DFT results

CrFe₅Rh₆ (space group Immm, No. 71) was studied in r2SCAN, where its average atomic basin volume of chromium from Bader analysis equals 10.4 Å³, its average atomic basin volume of iron from Bader analysis equals 10.3 Å³ and its average atomic basin volume of rhodium from Bader analysis equals 16.7 Å³.

La₄N₂Te₂Se (space group C2/m, No. 12) was studied in r2SCAN+rVV10, where its cell volume per atom equals 27.3 Å^3/atom.

Zr₆InBi₂ (space group P6̄2m, No. 189) was studied in r2SCAN, where its calculated band gap equals 0.00 eV.

Within r2SCAN+rVV10, Y₄Te₇ (space group P4̄2m, No. 111) is found to have a bulk resistivity times mean free path along the axis where the product is largest of 611 ×10⁻¹⁶ Ω m².

Within r2SCAN, HfTiInC (space group P-3m1) is found to have an interband part of Im ε(ω) at a photon energy of 3 eV of 13 and an interband part of Im ε(ω) at a photon energy of 5 eV of 11.

Within r2SCAN, Ag₃Sb (space group Pmmn, No. 59) (remark: metallic, and in good metals electrons carry most of the heat) is found to have a B/G of 4.37, a longitudinal sound velocity of 3.39 km s⁻¹, a transverse wave speed cT of 1.42 km s⁻¹, an average acoustic velocity of 1.61 km s⁻¹, a Debye temperature of 178 K and a κph,min of 0.48 W/mK.

RhZnIn₂ (space group P6₃/mmc, No. 194) was studied in r2SCAN, where its second-order elastic constant C11 equals 179 GPa, its second-order elastic constant C12 equals 107 GPa, its second-order elastic constant C13 equals 63.5 GPa, its second-order elastic constant C33 equals 203 GPa and its second-order elastic constant C44 equals 44.8 GPa.

Sc₈Ag₂Sn (space group C2/m, No. 12) was studied in r2SCAN, where its formation energy equals -0.24 eV atom⁻¹.

BeIBr (space group Ima2, No. 46) was studied in r2SCAN+rVV10 shifted to the HSE06 gap, where its photon energy hν at the 1 per micron onset of direct absorption equals 5.83 eV, its calculated E_onset − Eg equals 0.32 eV, its photon energy hν at the 10 per micron onset of direct absorption equals 6.20 eV, its α at 589 nm (direct transitions only) equals 0.00 per μm and its theoretical maximum power conversion efficiency of a 0.5 μm thick solar cell from direct absorption equals 0.0 %.

Within r2SCAN+rVV10 shifted to the HSE06 gap, Na₃NdTm₂Te₆ (space group C2/m, No. 12) is found to have a refractive index at 589 nm normal to the ab plane of 2.73, a nb(589 nm) of 3.05 and an a-axis refractive index at 589 nm of 3.06.

Sr₂Ag₃Zn₂ (space group C2/m, No. 12) was studied in r2SCAN, where its average atomic basin volume of strontium from Bader analysis equals 21.2 Å³, its average atomic basin volume of silver from Bader analysis equals 26.8 Å³ and its average atomic basin volume of zinc from Bader analysis equals 21.4 Å³.

Ba₂AuO₂Br (space group R3̄m, No. 166) was studied in HSE06, where its calculated band gap equals 3.48 eV.

Within r2SCAN+rVV10, C₆H₆BrCdNO₃ (space group P1̄, No. 2) is found to have a pressure coefficient of the band gap dE_g/dP of -45.4 meV/GPa, a calculated hydrostatic deformation potential of the gap (dE_g/dlnV) of 0.68 eV, a calculated volume deformation potential of the minimum direct band gap of 0.68 eV and a K of 15.0 GPa.

Within r2SCAN, Ca2In3Ga (space group Pmm2) is found to have an average atomic basin volume of calcium from Bader analysis of 15.4 Å³, an average atomic basin volume of indium from Bader analysis of 32.2 Å³ and an average atomic basin volume of gallium from Bader analysis of 28.0 Å³.

Fe₂CoRhP₂ (space group Pmc2₁, No. 26) was studied in r2SCAN, where its volume magnetization μ0M equals 0.66 T and its spin polarization of the density of states at the Fermi level equals -40 %.

Within r2SCAN+rVV10, RbZnPuTe3 (space group Cmcm) is found to have a magnetization M of 0.83 μB/atom.